HfNi5 (Cmmm, no. 65) (on the lattice of HfPd5) was studied in PBEsol+SOC, where its magnetic moment equals 0.06 Bohr magnetons per atom.

Within SevenNet-0+D3(BJ) (machine-learned potential), BrI3O4Sc4 (Cm, no. 8) is found to have an atomic volume of 21.4 Å3/atom.

Within vdW-DF2, NiOZr3 (Cmcm, no. 63) (-1% biaxial strain in the (001) plane) is found to have a DOS near EF (about ±0.2 eV) of 0.748 states/eV per atom, a ΔE vs. the undeformed cell of 2.830 meV/atom and a ⟨σ∥⟩ (tension positive) of -2.653 GPa.

Within PBEsol+D3, AlF4Ga3Se4 (P3m1, no. 156) is found to have an electron band mass of 0.22 m_0.